{"formula": "sulvanite copper niobium selenide", "sg": "P-43m, no. 215", "case": "tellurium dopant on a selenium site, on 1 of 16 sublattice sites", "xc": "DFT-PBE", "substitutional energy [eV]": 0.47}
{"formula": "tetragonal ordered AlP0.6As0.4", "sg": "I-4m2, no. 119", "case": "zinc dopant on an aluminum site (next to 4 As), on 1 of 25 sublattice sites", "xc": "DFT-PBEsol", "substitutional energy [eV]": 1.40}
{"formula": "orthorhombic V2AlO4", "sg": "Imma, no. 74", "case": "titanium dopant on a vanadium site (6-fold site), on 1 of 8 sublattice sites", "xc": "DFT (r2SCAN)", "substitutional energy [eV]": -0.73}
{"formula": "rhombohedral ordered SnS1.5Te0.5", "sg": "R-3m, no. 166", "case": "phosphorus dopant on a sulfur site, on 1 of 12 sublattice sites", "xc": "MACE-MPA-0 (machine-learned potential)", "substitutional energy [eV]": 1.46}
{"formula": "monoclinic Ti2NbAl9", "sg": "C2/m, no. 12", "case": "mercury dopant on an aluminum site (site 1 of 4), on 1 of 18 sublattice sites", "xc": "DFT (r2SCAN)", "substitutional energy [eV]": 1.50}
{"formula": "orthorhombic TaMoS4", "sg": "Pmmn, no. 59", "case": "selenium dopant on a sulfur site (next to 1 Mo and 2 Ta), on 1 of 16 sublattice sites", "xc": "PBE+D3(BJ)", "substitutional energy [eV]": 0.58}
{"formula": "Si5GeN8", "sg": "Pm", "case": "C substituting for N (site 5 of 8), 1 in 16", "xc": "DFT (r2SCAN)", "substitutional energy [eV]": 3.57}
{"formula": "rhombohedral ScInAl2O6", "sg": "R3, no. 146", "case": "tin dopant on an aluminum site (site 1 of 2), on 1 of 8 sublattice sites", "xc": "DFT-PBE", "substitutional energy [eV]": 5.77}
{"formula": "YScPt2Bi2", "sg": "P-4m2", "case": "Sb substituting for Bi (site 2 of 2), 1 in 8", "xc": "r²SCAN+rVV10", "substitutional energy [eV]": -0.70}
{"formula": "cementite-type Pd3P", "case": "tellurium dopant on a phosphorus site, on 1 of 8 sublattice sites", "xc": "DFT-PBEsol", "substitutional energy [eV]": 1.82}
{"formula": "orthorhombic Zr3SiO8", "sg": "Cmmm, no. 65", "case": "antimony dopant on a zirconium site (site 2 of 2), on 1 of 6 sublattice sites", "xc": "AM05", "remark": "doubtful: it includes the strain energy of another functional's geometry", "substitutional energy [eV]": 6.65}
{"formula": "Cu (copper)", "case": "substitutional nickel, on 1 of 27 sublattice sites", "xc": "PET-OMat-S (machine-learned potential)", "substitutional energy [eV]": -0.01}